Computed values

Stillinger-Weber (force field) run on Hg3STe2 (P3m1) finished: V/N = 31 Å^3/atom
DFT-PBE run on trigonal Al₃NSb₂ (P3m1), biaxial ε∥ = -1.2%, (0001) plane finished: V/N = 23 Å^3/atom